First-principles data

With PBEsol, we obtain for the V_As^× defect in ScBaAsO5 (space group C2/c, No. 15) (supercell size: 32 atoms) a net magnetic moment of the simulation cell (spin only) of 1 Bohr magnetons and a maximum site-projected spin moment of 0.230 Bohr magnetons.

With r2SCAN+D3(BJ), we obtain for boron incorporated on the zinc sublattice (site 2 of 4) in Zn4S3Se (space group No. 26) (site fraction 1/16) (remark: doubtful: the moment doesn't fit the electron count, so bands are partly filled on this k-mesh) a net magnetic moment of the simulation cell (spin only) of 0.629 Bohr magnetons and a maximum site-projected spin moment of 0.122 Bohr magnetons.